Calculated properties

Within DFT-r2SCAN, the XPS Mn 2p signal of full-Heusler Co₂MnGa (reference: ferromagnetic MnP, in space group 62) is found to have a binding energy EB (EF = 0) of 638.18 eV, a core-level shift of -0.52 eV, an initial-state shift of -0.94 eV and a final-state contribution to the CLS of 0.42 eV.